the (31-43) twin boundary in hcp Hf; DFT-r2SCAN (remark: may depend on the cell's size); minimum Hf-Hf distance 2.87 Å
Σ21 (4-21)[11-2] symmetric tilt grain boundary in rock-salt HfN; DFT-r2SCAN; minimum Hf-Hf distance 2.93 Å; d$_{min}$(Hf-N) 2.12 Å; minimum N-N distance 2.93 Å
Hf3P [P42/n]; rev-vdW-DF2; minimum Hf-Hf distance 2.907 Å; shortest Hf-P interatomic distance 2.659 Å
TiP-type HfP; rev-vdW-DF2; minimum Hf-Hf distance 3.313 Å; shortest Hf-P interatomic distance 2.554 Å